HgMgS2 (space group R-3m) was studied in r²SCAN (remark: without LO-TO splitting), where its highest zone-center phonon frequency equals 389 cm⁻¹. TiVCN (space group I41md) was studied in SevenNet-l3i5 (machine-learned potential), where its volume equals 9 Å³ per atom.